Calculated properties

formula & symmetry & case & functional & remark & result \\
\hline
SnBe$_2$GeP$_4$ & I$\bar{4}$, no. 82 & - & r2SCAN & - & bulk modulus K 85 GPa \\
MgP2H10O10 & P-1 & - & HSE06+D3 & - & unit cell dimension a 5.047 Å; length of lattice vector b 6.578 Å; cell length c 7.025 Å \\
CaBi & P63/mmc & - & SG4 & - & DOS near E$_F$ (about ±0.2 eV) 0.351 states/eV per atom; mean Fermi velocity ⟨v$_F$⟩ 7.691 10⁵ m/s \\
Nb$_5$Si$_2$P & Fmmm, no. 69 & - & SOGGA & - & DOS near E$_F$ (about ±0.4 eV) 0.523 states/eV per atom \\
Ti$_5$HfN$_6$ & P4/mmm, no. 123 & $\mathrm{O_{N}}$ (site 3 of 4), 1 out of 24 & r2SCAN & - & unit cell dimension a 3.041 Å; cell length c 12.90 Å; doped-site bond distance d$_{avg}$, averaged over the 6 nearest neighbours 2.233 Å; volumetric strain based on volume per atom 0.209 % \\
ZrTi3N4 & I4/mmm & C substituting for N (next to 4 Ti and 2 Zr), 1 in 16 & MACE-MPA-0 (machine-learned potential) & - & energy of substitution 1.4 eV \\
Sc2PAs & P4/mmm & Se substituting for As, 1 in 8 & HSE06 & doubtful: it includes the strain energy of another functional's geometry & energy of substitution -1.0 eV \\
Cu$_{12}$Sr & C2/m, no. 12 & $\mathrm{V_{Cu}}^{×}$ (12-fold site), 26 atoms/cell & HSE06 & - & DOS near E$_F$ (about ±0.4 eV) 0.257 states/eV per atom \\